Calculated properties

Compound & Space group & System & Method & Remark & Result \\
\hline
Pb$_2$SnO$_4$ & #139 & at 3 gigapascals & DFT-PBEsol & - & calculated band gap 2.05 eV \\
Cu2FeAlO4 & P312 & - & GAM & doubtful: it includes the strain energy of another functional's geometry & ΔE$_f$ -1.15 eV per atom \\